DFT results

formula; symmetry; case; theory; remark; result
an intermediate of the gas-phase addition MoOCl3 + BH3 → MoH(BH2O)Cl3; -; doublet, with both the old and the new bonds; ωB97X-D3(BJ); -; "B-H bond length (bond that breaks during the reaction) 1.31 angstrom; MBO of the B–H bond that breaks in the reaction 0.57; distance between the Mo and H atoms that become bonded in the reaction 1.92 angstrom; Mayer bond order of the new Mo–H bond made by the reaction 0.37; distance between the B and O atoms that become bonded in the reaction 1.57 angstrom; Mayer bond order of the new B–O bond made by the reaction 0.66"
diamond cubic Si; -; zinc at a substitutional site paired with zinc at a substitutional site, spin-1/2 defect with charge +1, near-C_2h configuration; DD-PBE0 on HSE06 geometries; "probably depends on the cell's size; sensitive to the k-mesh"; "sum of Si atomic spin populations 0.90 electrons; sum of Zn atomic spin populations 0.10 electrons"
dissociation of adsorbed TaI₄ into TaI₃* and I* on Si-terminated TaSi₂(101̄2); -; -; RPBE//rev-vdW-DF2; "this method puts whole depositions too far uphill; the surface itself rearranges"; surface reaction energy ΔE, each adsorbate in its own cell -0.38 eV
bare Cu(111); -; reaction Ru(EtCp)(dmpd) → Ru(dmpd)* + EtCp* (Ru(EtCp)(dmpd) = (2,4-dimethylpentadienyl)(ethylcyclopentadienyl)ruthenium), 0.88 nm² cell; RPBE//r2SCAN+rVV10; not checked against measurements; adsorbed-product state energy with respect to the isolated reactants 2.43 eV
dissociation of adsorbed COOH into adsorbed COH and O on Rh(111); -; -; harmonic transition-state theory on rev-vdW-DF2; this method missed its lab check on barriers; "log10 of the forward rate constant in s⁻¹ at 200 °C -2.9; log10 of the forward rate constant in s⁻¹ at 300 °C -0.2; log10 of the forward rate constant in s⁻¹ at 400 °C 1.8; log₁₀(k_−1/s⁻¹), reverse step, per site with θ = 1 for each reacting adsorbate, T = 300 °C -1.7"
amorphous SiO₂ surface bearing 4.1 OH groups per nm²; -; "reaction O-H* + Ru(acac)2(CO)2 → O-Ru(acac)(CO)2* + Hacac (Ru(acac)2(CO)2 = bis(acetylacetonato)dicarbonylruthenium) at a full inhibitor layer of bis(dimethylamino)dimethylsilane (bound by SiMe2(NMe2)2 + H* → SiC4H12N* + C2H7N; 2.1 per nm²), 1.45 nm² surface unit cell, gas-phase pressure of 10 Pa"; transition-state theory on rev-vdW-DF2//r2SCAN+rVV10; "not checked against measurements; a structure isn't fully relaxed; from a constrained structure, not a true saddle; one patch of a glass that a learned potential made; the slab has a lower form; the top may be a constrained point on the way into the layer; with estimated vibrations"; "log10 of the net rate per site in s⁻¹ at 150 °C, ignoring competing reactions -26.8; log10 of the net rate per site in s⁻¹ at 250 °C, ignoring competing reactions -22.4; log10 of the net rate per site in s⁻¹ at 350 °C, ignoring competing reactions -19.4"
bare Ir(111) slab; -; "C atom (in C4O4W; bonded to O and W; one of 3 alike) of reacted W(CO)6 (split into C4O4W (on Ir) and 2 × CO (on Ir)), surface coverage 0.98 nm⁻²"; r2SCAN+rVV10; other products may be lower; "bond length d(C-O) 1.15 angstrom; bond length d(C-W) 2.01 angstrom; height above the topmost non-hydrogen atom of the adsorbate-free surface 2.9 angstrom"
P substituting for W in amorphous WN; -; avg. over sites; RPBE on r2SCAN geometries; "not checked against measurements; a learned potential made the glass"; energy of substitution with P and W chemical potentials taken from the bulk elements 0.93 eV
amorphous InGaZnO₄ with a low mass density of 5.53 g cm⁻³; -; "H atom (neighbours Zn at 1.68 Å (which has 2 O), Ga at 1.73 Å (3 O); nearest O at 2.58 and 2.59 Å) at an O vacancy holding two H (charge +1; as two H on metals; the missing O was bonded to 1 Ga and 2 Zn; nearest metals Zn at 1.8 Å, Ga at 2.2 Å, Zn at 2.5 Å, Zn at 3.3 Å and Ga at 3.7 Å)"; LAK on r2SCAN geometries; "a learned potential made the glass; the structure isn't a minimum in HSE06; this form is never the stable one in HSE06"; local s spin magnetization inside the PAW sphere 0.066 electrons
wurtzite AlN doped with 8.33% La on the cation sites, with the dopants aligned in continuous columns along the c axis; -; Al₄₄La₄N₄₈ periodic cell, no epitaxial constraint, relaxed lattice; PBEsol; -; "clamped static relative permittivity perpendicular to the c axis 10.17; ε33^S (static) 11.02"
gas-phase IrI(CO)₂⁺ production via e⁻ + IrI(CO)₃ → IrI(CO)₂⁺ + CO + 2e⁻; -; -; r2SCAN-D4//ωB97X-D3(BJ); not checked against measurements; 0 K thermochemical threshold energy 10.62 eV
homoepitaxial Ru adatom at the A step of Ru(0001) (square microfacet, In in every third edge site); -; -; transition-state theory on r2SCAN+rVV10 with PBEsol's prefactor; "this method missed its lab check on barriers; the adatom is metastable, as it's lower once it enters or rearranges the surface; the slab's magnetism may be an artefact; the added element's arrangement is assumed"; "Γ_hop per path on the terrace at 25 °C 99 s⁻¹; Γ_hop per path on the terrace at 100 °C 13000 s⁻¹; Γ_hop per path on the terrace at 250 °C 3.3e+06 s⁻¹; Γ_hop per path on the terrace at 400 °C 7.2e+07 s⁻¹"
isolated slab with 6 metal-atom layers built from bulk antipolar Pbca ZrO₂ in the (001) orientation; -; orientation referred to a 10.1 Å × 5.3 Å × 5.1 Å cell, in-plane strain εxx = εyy = -1.5%, uncovered faces; one-shot HSE06 on r2SCAN+rVV10 orbitals and geometries; "not checked against measurements; the k-mesh can miss a band edge"; "ionisation potential averaged over the two faces 7.67 eV; mean electron affinity of the two faces 2.65 eV; theoretical energy band gap (counting any surface states) 5.02 eV"
NO-covered Si-terminated Mo₅Si₃(110); -; periodic surface cell of 1.01 square nanometres; rev-vdW-DF2; "not checked against measurements; the surface itself rearranges"; "average chemisorption or physisorption energy per adsorbate at 9.9 per nm², negative if bound -1.97 eV; average chemisorption or physisorption energy per adsorbate at 10.9 per nm², negative if bound -1.92 eV"
tetragonal (P42/nmc) ZrO2 with Gd on 6.25% of the cation sites and F on 3.12% of the anion sites; -; stress-free, one quasi-random Zr30Gd2O62F2 cell; r2SCAN+rVV10; -; "average effective coordination number of Gd 7.7; mean Gd bond length 2.335 angstrom; average effective coordination number of Zr 6.6; mean Zr bond length 2.153 angstrom; average effective coordination number of O 3.3; mean O bond length 2.160 angstrom"
AlF₂(H₂O)–OAl(OH)₂(H₂O) + H2O (aqueous Al–O cleavage, Al₂O₃ cluster model); -; 3 extra explicit H2O, pure water, hydrolysis reaction; LC-ωPBE-D3(BJ)/SMD//B3LYP-D4; "this method missed its lab check; the change with temperature is unreliable; the metal has fewer neighbors than in many solids, so may react far more easily than its film; the metal may hold too few waters; ωB97M-V's barriers on metals are below measured ones; forms with a further bridge, which can be much lower, were left out"; "log10(k_Eyring/s⁻¹) per bond at 80 °C in pure water 5.1; log10(k_Eyring/s⁻¹) per bond at 160 °C in pure water 6.4"
TiSi; Pnma, no. 62; off-center F on the Ti site; LAK + defect scattering theory; "not checked against measurements; only the initial slope, as a whole at.% may add far less; another form has nearly the same energy"; orientationally averaged specific residual resistivity (dilute limit) 101 μΩ cm per at.%
Cu at the coincidence interface of Mo(110) with β-Si3N4(0001); -; substituting for Mo 1.2 Å from the interface plane, one solute atom per 1.05 nm², matched at 15:2 surface cells, rotated by 19.5°, Si3N4 strained by 3.6% and 1.5%; r2SCAN; "not checked against measurements; an idealized interface, with no sites tried inside the Si3N4"; segregation energy relative to a substitutional site in bulk Mo (negative = favorable segregation) -1.29 eV
Si₀.₅Ge₀.₅(100)-(2×1):H (one H bonded to each dimer atom); -; band of the bend of GeH bonded to Ge and two Si (2 modes per cell) at the reacting site after the step Si-H* + HfCl4 → Si-HfCl3* + HCl, slab model with a cell area of 1.2 nm²; PBEsol; "not checked against measurements; one random arrangement of the alloy; the product may have lower forms"; out-of-plane IR intensity per cell 0.3 km/mol
Ta₂N; P3̄m1, no. 164; tungsten atoms randomly occupying tantalum lattice sites, defect-to-lattice-site ratio 12.1:100, corresponding to 18% of the tantalum positions; PBEsol; a cell changed shape, which a film might not allow; "typical W–W nearest-neighbor distance 2.90 angstrom; typical interatomic distance from tungsten to the closest nitrogen atom 2.15 angstrom; typical interatomic distance from tungsten to the closest tantalum atom 2.82 angstrom; typical N–N nearest-neighbor distance 2.91 angstrom; typical interatomic distance from nitrogen to the closest tantalum atom 2.15 angstrom; typical Ta–Ta nearest-neighbor distance 2.87 angstrom"
the gas-phase dissociative electron attachment e⁻ + C2F5COF → CF2CF2CFO + F⁻; -; parent molecule: pentafluoropropionyl fluoride; B2GP-PLYP-D3(BJ)//ωB97X-D3(BJ); not checked against measurements; 0 K thermochemical threshold energy 1.84 eV
Ti₂CN; I4₁/amd, no. 141; molybdenum diffusing by the vacancy mechanism, alloy with ordered site occupancy, diffusing atom at a Ti lattice site, forming a pair with a missing Ti atom; r2SCAN; not checked against measurements; vacancy–solute binding energy, positive for attraction 0.35 eV
Pca2_1 HfO₂ (100) slab in vacuum (4 cation layers); -; polar axis along c, 2 H₂O adsorbed on each surface per 25 Å² cell; r2SCAN+rVV10; not checked against measurements; "mean interplanar spacing of cation planes 1 and 2 over both film surfaces, indexed from each surface inwards 2.617 angstrom; mean interplanar spacing of cation planes 2 and 3 over both film surfaces, indexed from each surface inwards 2.609 angstrom"
amorphous TiO₂ surface bearing 4.1 OH groups per nm²; -; "reaction Ru(tmm)(CO)3 → Ru(tmm)(CO)2* + CO (Ru(tmm)(CO)3 = tricarbonyl(trimethylenemethane)ruthenium) at a full inhibitor layer of acetic acid (bound by AcOH + OH* → C2H3O2* + H2O; 4.1 per nm²), 1.46 nm² surface unit cell, gas-phase pressure of 10 Pa"; transition-state theory on rev-vdW-DF2//r2SCAN+rVV10; "not checked against measurements; an unconfirmed saddle; one patch of a glass that a learned potential made; with estimated vibrations"; "log10 of the net rate per site in s⁻¹ at 150 °C, ignoring competing reactions -16.7; log10 of the net rate per site in s⁻¹ at 250 °C, ignoring competing reactions -13.7; log10 of the net rate per site in s⁻¹ at 350 °C, ignoring competing reactions -11.6"